Calculated properties

amorphous HfO2 surface with OH at an areal density of 6.7 nm⁻², surface O atom (bonded to 3 Hf; 3.9 Å below the adsorbate-free surface's top heavy atom) beside intact adsorbed Sn(NMe2)4, surface coverage 0.84 nm⁻² / PBEsol ΔSCF on r2SCAN+rVV10 geometries (remark: its lab check passed, but had no case like this; one small patch, and a learned potential made the glass; at best metastable, as a reacted form is lower; a bond of the surface opens) / core-level O 1s binding energy (from the vacuum level of the adsorbate-free surface, calibrated to one measured line): 534.42 eV / core-level O 1s binding-energy shift (relative to the substrate's own line): -0.09 eV
hexagonal boron nitride, K_B defect / r2SCAN+rVV10 with HSE06 band edges + a polaron self-interaction correction / zero phonon line (electron capture at charge -1): 1.84 eV / relaxation energy (electron capture at charge -1): 0.65 eV / mean phonon energy (electron capture at charge -1): 128 meV / lower bound on the Huang Rhys factor (electron capture at charge -1): 5.1 / classical barrier to nonradiative capture (electron capture at charge -1): 0.54 eV / emission width at 300 K (electron capture at charge -1): 0.68 eV
bare Ru(0001), band of the symmetric C-H stretch of CH3 bonded to C (one mode per cell) at the reacting site before the step Et* + H* → C2H6 (earlier: C2H6 dissociates at a bond to H), 1.0 nm² cell / DFT-PBEsol (remark: such values missed their lab check in r2SCAN+rVV10) / harmonic wavenumber: 2933 cm-1
gas-phase ligand exchange Mo(N(CH3)2)4 + Al(CH3)2Cl → Mo(N(CH3)2)3Cl + Al(N(CH3)2)(CH3)2 / collision-limit rate theory on ωB97M-V//ωB97X-D3(BJ) (remark: not checked against measurements; no saddle was found, and the real rate may be far lower) / log10 of an upper bound on the rate constant in cm³ molecule⁻¹ s⁻¹ (100 °C, high-pressure limit): -10.3 / log10 of an upper bound on the rate constant in cm³ molecule⁻¹ s⁻¹ (200 °C, high-pressure limit): -10.1 / log10 of an upper bound on the rate constant in cm³ molecule⁻¹ s⁻¹ (300 °C, high-pressure limit): -9.9 / log10 of an upper bound on the rate constant in cm³ molecule⁻¹ s⁻¹ (400 °C, high-pressure limit): -9.8
otherwise H-passivated Si(001)-2×1 surface with non-rebonded SB steps, reaction SiH3CH3(g) → SiH3* + CH3* (dissociative adsorption) at two neighbouring atoms of a step's edge (bare Si and bare Si), A = 4.73 nm² per surface cell / rev-vdW-DF2//r2SCAN+rVV10 (remark: not checked against measurements) / reaction energy (from the separated reactants to the product): -2.25 eV
OSG (SiCOH) with a Si-CH2-Si to Si-O-Si ratio of 1:3 (Si32C16O48H32 cell), reaction Si-O + H2O → Si-OH + H-O of one molecule with one Si-O bond, at one 1.62 Å bond picked for a low product, with the attacked Si bonded to 4 O, and the leaving O to 2 Si at an angle of 162° to the bond, before the molecule comes / r2SCAN+rVV10 (remark: the glass is a bond-switching model) / Bader charge of the attacked Si: 3.28 e / Bader charge of the leaving O: -1.64 e
the reactant complex of the gas-phase protolysis ZrF4 + HCOOH → Zr(HCOO)F3 + HF, singlet / PBE0-D3(BJ)//ωB97X-D3(BJ) (remark: not checked against measurements) / enthalpy at 298 K relative to the separated reactants: -86.2 kJ/mol
Mo(110), with half a layer of O in threefold hollows (2×1), etch step HF(g) → F (on 2 Mo) + H (on 1 O) (HF splitting its H-F bond, starting over Mo and O), 1.12 nm² cell / RPBE//r2SCAN+rVV10 (remark: not checked against measurements) / adsorption energy before reaction (negative if bound): -0.02 eV / reaction energy (from the separated reactants to the product): -0.33 eV